DFT results

[RPBE on rescaled r²SCAN geometries] Mo (Im-3m), Si-Cl pair (Si on Mo's site and Cl on Mo's site), 108-site supercell, 3.25 Å apart, on lattice sites 3.15 Å apart, sharing 2 host neighbours (remark: the same calculation in r2SCAN missed its lab check on indium's pairs in Cu and Ag; may not be converged with the k-mesh): binding energy (positive if they attract) = 0.038 eV
[RPBE on rescaled r²SCAN geometries] Ru (P6₃/mmc), interstitial carbon paired with off-centre substitutional fluorine on the ruthenium site, 96-site cell, pair separation 3.54 Å, no common host neighbours, C with 6 and F with 3 Ru neighbours (remark: not checked against measurements; may include binding to the vacancy beside F; the interaction reaches far, so further shells and periodic images may matter): binding energy (positive if they attract) = 0.283 eV